Simulation summary

ωB97M(2) with measured sublimation enthalpies predicts that the reaction Ru(CH2CHCH2)2(cod)(g) + 6 HCHO(g) → Ru(s) + 7 C2H2(g) + 6 CO(g) + 10 H2(g) (cod: 1,5-cyclooctadiene) (remark: the same calculation in ωB97M-V missed its lab check) has an enthalpy of reaction at 298 K of 15.30 eV.
CCSD(T) with measured sublimation enthalpies gives the reaction IrCp(CO)2(g) + 12 H2O(g) → Ir(s) + 7 CO2(g) + 29/2 H2(g) an enthalpy of reaction at 298 K of 3.81 eV.
ωB97M(2) with measured sublimation enthalpies gives the reaction MoO2Br2(g) + H2(g) → Mo(s) + O2(g) + 2 HBr(g) (remark: the same calculation in ωB97M-V missed its lab check) an enthalpy of reaction at 298 K of 4.92 eV.
ωB97M-V with measured sublimation enthalpies and rev-vdW-DF2's formation energy of the solid gives the reaction Ta(CH3)3Cl2(g) + 5 Al(CH3)3(g) → Al3Ta(s) + 3/2 Al(CH3)2Cl(g) + 1/2 AlCl(g) + 15 CH3(g) (remark: this method missed its lab check) an enthalpy of reaction at 298 K of 24.13 eV.
ωB97M-V with measured sublimation enthalpies gives rhodium deposition via RhH(PF₃)₄(g) + 1/3 CH₃CH₂I(g) → Rh(s) + 4 PF₃(g) + 1/6 I2(g) + 2/3 CH₄(g) (remark: this method missed its lab check) an enthalpy of reaction at 298 K of 1.10 eV.
ωB97M(2) with measured sublimation enthalpies and rev-vdW-DF2's formation energy of the solid predicts that the reaction Ni(CH2CHCH2)Cp(g) + 2/3 Si3H8(g) → NiSi2(s) + 4 C2H2(g) + 11/3 H2(g) (remark: the same calculation in ωB97M-V missed its lab check) has an enthalpy of reaction at 298 K of 6.93 eV.
ωB97M-V with measured sublimation enthalpies and rev-vdW-DF2's formation energy of the solid predicts that the reaction Rh(CH2CHCH2)3(g) + AlI3(g) + 3/2 H2(g) → RhAl(s) + 3 CH3CHCH2(g) + 3/2 I2(g) (remark: this method missed its lab check) has an enthalpy of reaction at 298 K of -1.60 eV.
ωB97M-V with measured sublimation enthalpies and rev-vdW-DF2's formation energy of the solid predicts that the reaction Ta(N(CH3)2)5(g) + 2 SiHCl3(g) → TaSi2(s) + 5 HCN(g) + 1/2 H2(g) + 5 CH4(g) + 6 HCl(g) (remark: this method missed its lab check) has an enthalpy of reaction at 298 K of 8.49 eV.
CCSD(T) with measured sublimation enthalpies and rev-vdW-DF2's formation energy of the solid gives the reaction Ru(acac)2(CO)2(g) + 8 AlH3(N(CH3)3)(g) → RuAl6(s) + 2 AlH2(acac)(g) + 8 N(CH3)3(g) + 2 CO(g) + 10 H2(g) (acac: acetylacetonate) an enthalpy of reaction at 298 K of -2.75 eV.
ωB97M-V with measured sublimation enthalpies and rev-vdW-DF2's formation energy of the solid gives WSi₂(s) growth from W(CO)₆ and Si₂H₆ vapors with 6 CO and 3 H₂ as gaseous by-products per formula unit (remark: this method missed its lab check) an enthalpy of reaction at 298 K of 0.80 eV.
ωB97M(2) with measured sublimation enthalpies and rev-vdW-DF2's formation energy of the solid gives the reaction 3/2 [RhCl(CO)2]2(g) + 11/4 Si2H6(g) → Rh3Si4(s) + 3/2 SiCl2(g) + 6 CO(g) + 33/4 H2(g) (remark: the same calculation in ωB97M-V missed its lab check) an enthalpy of reaction at 298 K of -2.94 eV.
ωB97M-V with measured sublimation enthalpies and rev-vdW-DF2's formation energy of the solid gives the reaction Nb(N(CH3)2)5(g) + 15/2 SiH2I2(g) → NbSi2(s) + 2 SiI4(g) + 7/2 SiI2(g) + 5 HCN(g) + 10 H2(g) + 5 CH4(g) (remark: this method missed its lab check) an enthalpy of reaction at 298 K of 7.44 eV.
ωB97M(2) with measured sublimation enthalpies and rev-vdW-DF2's formation energy of the solid predicts that the reaction Ir(C2H4)2Cp(g) + 2 Al(C2H5)3(g) → IrAl(s) + Al(C2H5)2Cp(g) + 5 C2H4(g) + C2H6(g) + H2(g) (remark: the same calculation in ωB97M-V missed its lab check) has an enthalpy of reaction at 298 K of 0.51 eV.
ωB97M-V with measured sublimation enthalpies and rev-vdW-DF2's formation energy of the solid gives the reaction MoBr₄(g) + 8 SiH₂Cl₂(g) → MoSi₂(s) + 4 SiCl₄(g) + 2 SiBr₂(g) + 8 H₂(g) (remark: this method missed its lab check) an enthalpy of reaction at 298 K of -2.24 eV.
ωB97M-V with measured sublimation enthalpies and rev-vdW-DF2's formation energy of the solid predicts that the reaction 3 MoH2Cp2(g) + 2 Si2Cl6(g) → Mo3Si(s) + 3 SiCl4(g) + 6 CpH(g) (remark: this method missed its lab check) has an enthalpy of reaction at 298 K of -2.81 eV.
ωB97M-V with measured sublimation enthalpies and rev-vdW-DF2's formation energy of the solid predicts that the reaction Co(acac)3(g) + Si2H6(g) → CoSi2(s) + 2 CH3CCH(g) + 3 CH2CO(g) + 3 CO(g) + 13/2 H2(g) (acac: acetylacetonate) (remark: this method missed its lab check) has an enthalpy of reaction at 298 K of 8.94 eV.
ωB97M-V with measured sublimation enthalpies and rev-vdW-DF2's formation energy of the solid predicts that the reaction RhH(PF3)4(g) + SiH3CH3(g) → RhSi(s) + 4 PF3(g) + 3/2 H2(g) + CH4(g) (remark: this method missed its lab check) has an enthalpy of reaction at 298 K of -0.45 eV.
ωB97M(2) with measured sublimation enthalpies and rev-vdW-DF2's formation energy of the solid predicts that the reaction Ti(CH3)2Cp2(g) + 7/2 [Al(N(CH3)2)3]2(g) → Al3Ti(s) + 2 Al(N(CH3)2)2(CH3)(g) + 2 AlCp(g) + 17 CH3NCH2(g) + 17/2 H2(g) (remark: the same calculation in ωB97M-V missed its lab check) has an enthalpy of reaction at 298 K of 32.27 eV.
ωB97M(2) with measured sublimation enthalpies and rev-vdW-DF2's formation energy of the solid predicts that the reaction Ti(CH3)2Cp2(g) + 2 SiH3N(CH3)2(g) → TiSi2(s) + 2 CH3NCH2(g) + 6 C2H4(g) (remark: the same calculation in ωB97M-V missed its lab check) has an enthalpy of reaction at 298 K of 3.51 eV.
ωB97M-V with measured sublimation enthalpies predicts that the deposition reaction PtF₆ + 3 H₂ → Pt + 6 HF (solid Pt, all other species gaseous) (remark: this method missed its lab check) has an enthalpy of reaction at 298 K of -11.27 eV.
ωB97M(2) with measured sublimation enthalpies and rev-vdW-DF2's formation energy of the solid gives the reaction Pt(CH2CHCH2)2(g) + SiH3CH3(g) → PtSi(s) + CH3CHCH2(g) + C2H4(g) + C2H2(g) + 2 H2(g) (remark: the same calculation in ωB97M-V missed its lab check) an enthalpy of reaction at 298 K of 0.11 eV.
CCSD(T) with measured sublimation enthalpies and rev-vdW-DF2's formation energy of the solid predicts that the reaction 3 Al(N(CH3)2)3(g) + Ni(CH2CHCH2)Cp(g) → NiAl3(s) + 17/5 CpH(g) + 9 HCN(g) + 173/10 H2(g) has an enthalpy of reaction at 298 K of 18.12 eV.